DFT results

* gas-phase reaction ZrMe4 + NH3 → ZrMe3(NH2) + CH4: CCSD(T)//PBE0-D3(BJ) (remark: not checked against measurements) reaction enthalpy at 298 K -116.8 kJ/mol
* bare CoSi2(111), ending in a Si-Co-Si trilayer, O atom (bonded to C; one of 5 alike) of intact adsorbed Mo(CO)6, coverage 0.91 per nm²: PBEsol ΔSCF on r²SCAN+rVV10 geometries (remark: its lab check passed, but had no case like this; at best metastable, as a reacted form is lower) core-level O 1s binding energy (from the Fermi level, calibrated to one measured line) 533.29 eV
* amorphous-phase HfAl2O5, one H2O molecule, at rest in the deepest energy well of a single cell, centered 2.1 Å from the closest atom of the undisturbed matrix, with a closest contact of 1.38 Å between H and O: r²SCAN+rVV10 (remark: a learned potential made the glass; bonds of the glass change; for the intact gas, which may also react with the glass) harmonic wavenumber of the guest with the glass held still (highest mode) 3640 cm-1, harmonic wavenumber of the guest with the glass held still (2nd highest mode) 2130 cm-1, harmonic wavenumber of the guest with the glass held still (3rd highest mode) 1540 cm-1, harmonic wavenumber of the guest with the glass held still (4th highest mode) 1190 cm-1, harmonic wavenumber of the guest with the glass held still (5th highest mode) 890 cm-1, harmonic wavenumber of the guest with the glass held still (6th highest mode) 730 cm-1
* the reaction Ir(acac)3(g) + 11/6 (CH3)3CNH2(g) → Ir(s) + 6 CH3C(CH2)OH(g) + 5/6 CH3CCH(g) + 11/6 HCN(g), acac: acetylacetonate: ωB97M(2) with measured sublimation enthalpies (remark: the same calculation in ωB97M-V missed its lab check) reaction enthalpy at 298 K 7.77 eV
* gas-phase dissociation BEtCl → BCl + C2H5: B2GP-PLYP-D3(BJ)//ωB97X-D3(BJ) (remark: not checked against measurements) bond dissociation energy at 0 K 2.68 eV
* amorphous In-Zn mixed oxide with a molar In-to-Zn ratio of 1:1, In atom (neighbours O at 2.10, 2.18, 2.18, 2.19, 2.27 and 2.42 Å; nearest metal In at 3.23 Å; 3.53 Å from the defect) at an O vacancy (charge +2; the missing O was bonded to 3 In and 1 Zn; nearest metals In at 2.1 Å, Zn at 2.5 Å, In at 2.6 Å, In at 2.6 Å and In at 3.5 Å): HSE06 on r²SCAN geometries (remark: such values missed their lab check, which had only other elements; a learned potential made the glass; includes a lasting rearrangement of the glass) quadrupole coupling C_Q of ¹¹⁵In 230 MHz, field-gradient asymmetry η 0.25
* the gas-phase dissociative electron attachment e⁻ + Ir(PF3)4 → Ir(PF3)3⁻ + PF3: r²SCAN-D4//ωB97X-D3(BJ) (remark: not checked against measurements) thermochemical threshold energy at 0 K -1.33 eV
* reduced-density amorphous InGaZnO4 (ρ = 4.75 g cm⁻³), In atom (bonded to 5 O at 2.07 to 2.45 Å), non-defective cell, melt-quench realization 6: LAK on r²SCAN geometries (remark: such values missed their lab check, which had only other elements; a learned potential made the glass) quadrupole coupling C_Q of ¹¹⁵In 330 MHz
* aqueous Si–Si bond cleavage in Si(SiH3)F2-SiH3 (a cluster model of silicon) by H2O with the assistance of HF, 3 added explicit waters, c(etchant) = 1 mol/L, associative path instead of the lowest path located: PBE0-D3(BJ)/SMD//B3LYP-D4 (remark: this method missed its lab check) Gibbs energy barrier at 25 °C (largest rise from the reactants or any minimum reached first) 99.3 kJ/mol
* shorted parallel-plate capacitor made of (0001)-oriented WZ Al0.67Sc0.33N and (111)-oriented, nitrogen-terminated TaN electrodes, 8 cation layers thick, ordered alloy with minority cations in zigzag chains, rock-salt TaN strained to match the film, abrupt interfaces, single domain: RPBE on r²SCAN+rVV10 geometries (remark: the same calculation in HSE06 missed its lab check; the electrode is strained by up to 5.4%; an electrode reconstructed) electron barrier (interface that the polarization points away from) 1.21 eV, electron barrier (interface that the polarization points toward) 1.14 eV, hole barrier (interface that the polarization points away from) 1.79 eV, hole barrier (interface that the polarization points toward) 1.85 eV
* Sn at the Σ11 (332)[1-10] symmetric tilt grain boundary in bcc Mo, one solute atom per 0.93 nm²: RPBE (remark: only its sign in r2SCAN was checked against measurements) Rice-Wang change in the work of separation per solute atom (negative if embrittling) (solute at its most stable site on either fracture surface) -1.84 eV
* bimolecular gas-phase exchange NbI5 + Al(CH3)3 → Nb(CH3)I4 + Al(CH3)2I: PBE0-D3(BJ) on a saddle from the learned potential OrbMol-v2 (remark: not checked against measurements; DFT didn't confirm this saddle) transition-state electronic energy relative to the separated reactants (singlet path, step 1 of 2) -45.2 kJ/mol
* amorphous SiO2 with 4.1 OH/nm², reaction O-[C3H9Si]* + CoCp2 → O-Co(C5H5)* + [C3H9Si]C5H5 (CoCp2 = bis(cyclopentadienyl)cobalt) at a full inhibitor layer of (dimethylamino)trimethylsilane (bound by SiMe3(NMe2) + H* → SiC3H9* + C2H7N; 2.8 per nm²), less one molecule per cell,, supercell area of 1.45 nm²: r²SCAN+rVV10 (remark: not checked against measurements; a structure isn't fully relaxed; from a constrained structure, not a true saddle; one patch of a glass that a learned potential made; the slab has a lower form) transition-state energy (relative to the separated reactants) 2.52 eV, activation barrier (from the adsorbed state) 3.24 eV
* Ge(110), with one H on each top Ge atom, etch step (*Ge)(*GeH)2GeH + HF(g) → (*GeH)2GeHF + *GeH (HF breaking the Ge-Ge back bond), 1.36 nm² cell: r²SCAN+rVV10 zero-point correction to the activation barrier (from the adsorbed state) -0.03 eV, zero-point correction to the transition-state energy (relative to the separated reactants) -0.01 eV, zero-point correction to the adsorption energy before reaction 0.03 eV, zero-point correction to the reaction energy (from the separated reactants to the product) 0.00 eV
* amorphous Si3N4 with surface densities of 4.3 NH2 and 4.3 NH per nm², reaction RuO4 → RuO4* (in which the surface's Si-N bond parts) at a full inhibitor layer of HCOOH (bound by HCOOH + NH2* → CHO2* + NH3; 4.3 per nm²), less one molecule per cell,, supercell area of 1.16 nm²: optB88-vdW//r²SCAN+rVV10 (remark: not checked against measurements; a higher saddle may lie on the way; from a constrained structure, not a true saddle; its edge-sharing tetrahedra may be unusually reactive; one patch of a glass that a learned potential made; the slab has a lower form) transition-state energy (relative to the separated reactants) 1.92 eV, activation barrier (from the adsorbed state) 2.62 eV, shift of the transition-state energy by the inhibitor (inhibited less uninhibited surface, each at its best site) 1.73 eV
* N on O's site in amorphous In-Zn oxide (In:Zn = 2:1), at an O site originally bonded to In at 2.05 Å, In at 2.10 Å, In at 2.20 Å, In at 2.34 Å: DFT-HSE06 (remark: a learned potential made the glass; not checked against measurements, and a related check on crystals missed; the RPA puts such levels lower in energy; one site in one model) transition level below conduction band (+1/-1) -0.29 eV
* a free-standing (100) film of 8 cation layers cut from antipolar orthorhombic (Pbca) HfO2, indexed on a 10.0 × 5.2 × 5.0 Å cell, bare: one-shot HSE06 on r²SCAN+rVV10 orbitals and geometries (remark: not checked against measurements) surface energy (mean of both faces) 2.0 J/m2, energy relative to the bulk monoclinic (P21/c) phase 458.2 meV per cation, energy of the crystal that it was cut from relative to the bulk monoclinic (P21/c) phase 56.9 meV per cation
* CH3C(C)CHC(C)C* on Ru(0001): rev-vdW-DF2 (remark: this method missed its lab check) formation energy (against CH4(g) and H2(g)) 6.78 eV
* Mo atom occupying an Ru site in amorphous Ru80P20, unweighted average over sites: PBEsol on r²SCAN geometries (remark: the same calculation in r2SCAN missed its lab check; a learned potential made the glass; sites were chosen for an easy hop of the host's atom) activation energy of the vacancy hop relative to Ru's own (barrier difference less binding) -0.44 eV
* B-niobium pentoxide in No. 15, Li(i) center: r²SCAN with HSE06 band edges (remark: a lower state may be missing; a further charge may be stable) highest stable charge 1 e, lowest stable charge 0.00 e
* gaseous LuCl3⁺, doublet, cation of: lutetium trichloride: ωB97X-D3(BJ) shortest Lu-Cl distance (center to ligand) 2.307 Å, longest Lu-Cl distance (center to ligand) 2.445 Å, smallest Cl-Lu-Cl angle 66 degrees, largest Cl-Lu-Cl angle 116 degrees
* amorphous Al2O3 with 7.2 OH/nm², reaction Si3H8 → SiH(SiH3)2* + H*, supercell area 1.11 nm², p_gas = 10 Pa: transition-state theory on optB88-vdW//r²SCAN+rVV10 (remark: r2SCAN+rVV10 missed its lab check on sticking probabilities; a higher saddle may lie on the way; a product has no bond to the surface, and might desorb; includes a surface proton's move; one patch of a glass that a learned potential made; the product can fall back, so it assumes a further step that takes 1 s; the slab has a lower form; with estimated vibrations) log10 of the net rate per site in s⁻¹, ignoring competing reactions (150 °C) -11.1, log10 of the net rate per site in s⁻¹, ignoring competing reactions (250 °C) -11.8, log10 of the net rate per site in s⁻¹, ignoring competing reactions (350 °C) -12.3, log10 of the net rate per site in s⁻¹, ignoring competing reactions (450 °C) -12.6
* silicon (Si) in No. 227, Sc_Si at the ISF on the (111) plane, q = -1, with respect to the same defect in the bulk: PBEsol on rescaled r²SCAN geometries (VASP) (remark: not checked against measurements) site energy (0.4 Å from the fault's middle, in hexagonal stacking) -0.137 eV, site energy (2.8 Å from the fault's middle, in hexagonal stacking) -0.054 eV
* surface reaction CC(O)CHC(C)O_ads → CHC(C)O_ads + CCO_ads over Rh(211): RPBE//rev-vdW-DF2 activation barrier from the adsorbed reactant 1.00 eV
* short-circuited Al(111)/wurtzite Al0.67Sc0.33N(0001)/Al(111) capacitor, 8 cation planes thick, ordered alloy with zigzag chains of the rarer cation, fcc Al strained to fit the film, abrupt single-domain model, with 1/3 N removed and 1/3 O added for each outermost cation at its top interface, polarized away from the top interface: PBEsol with a finer k-mesh on r²SCAN+rVV10 geometries (remark: the same calculation in HSE06 missed its lab check) electron barrier (interface that the polarization points away from) 0.60 eV, electron barrier (interface that the polarization points toward) 0.85 eV, hole barrier (interface that the polarization points away from) 2.24 eV, hole barrier (interface that the polarization points toward) 1.99 eV
* (41-52)-twin boundary in WC-prototype MoP: DFT-r2SCAN (remark: not checked against measurements) grain boundary energy 1.898 J/m², excess volume per area 0.34 Å
* platinum silicide (PtSi) in No. 62, freestanding 0.6-nm-thick (001)-oriented thin film, 8 atomic layers thick, Si surface and Pt subsurface layers on each side, 0.66 Å apart before relaxation: DFT-r2SCAN (remark: not checked against measurements) excess energy over the bulk crystal (0 K) 0.498 eV/atom, excess energy per nominal surface area (0 K) 1.57 J/m²
* gas-phase reaction InH2(OEt) → InH2 + OEt: a collision-limit estimate on ωB97M(2)//PBE0-D3(BJ) (remark: not checked against measurements) log10 of an upper bound on the high-pressure rate constant in s⁻¹ (200 °C) -18.5, log10 of an upper bound on the high-pressure rate constant in s⁻¹ (300 °C) -12.1, log10 of an upper bound on the high-pressure rate constant in s⁻¹ (400 °C) -7.6
* single Pt atom on suspended single-layer GaS with one V_S in the top face, at the site with the largest binding energy: r²SCAN+rVV10 Hirshfeld moment of Pt 0.00 μB, net spin moment 0 μB
* formation of [Co(C3H2O4)(H2O)4]⁺ from [Co(H2O)6]³⁺ and C3H2O4²⁻ in aqueous solution with release of 2 H2O, ligand, in any protonation state: malonate: PBE0-D3(BJ)/SMD//B3LYP-D4 with no outer waters (remark: the same calculation in ωB97M-V/SMD missed its lab check; the method's mean absolute error on like measurements is 8.8 log units) log10 of the binding constant at 25 °C 31.7
* amorphous In-Ga-Zn oxide (In:Ga:Zn = 2:1:1), O atom (bonded to 2 In and 2 Zn at 1.98 to 2.15 Å), defect-free, quenched sample 2: DFT-r2SCAN (remark: such values missed their lab check; a learned potential made the glass) quadrupole coupling C_Q of ¹⁷O -1.42 MHz, field-gradient asymmetry η 0.14
* the gas-phase ion-pair formation e⁻ + SiH2(OiPr) → SiH2⁻ + OiPr⁺ (rearranged) + e⁻: r²SCAN-D4//ωB97X-D3(BJ) (remark: not checked against measurements) thermochemical threshold energy at 0 K 8.23 eV